DFT results

Within PET-OMat-S (machine-learned potential), La2CoIn8 (space group P4/mmm) is found to have a formation energy from the elements of -0.37 eV/atom.
Sn3P2 (space group Pn-3m) was studied in PBEsol, where its density of states N(E) averaged over approximately EF ± 0.2 eV equals 0.337 states/eV per atom.